Computed values

PBEsol on HSE06 geometries predicts that substitutional O on the N site in β-silicon nitride (-2 charge state, spin-1/2, at the N site with 3 Si neighbors at an average distance of 1.74 Å, near-C1 symmetry) (remark: this charge is never the stable one) has a total spin population on the N atoms of 0.28 electrons, a total spin population on the O atoms of 0.05 electrons and a total spin population on the Si atoms of 0.67 electrons.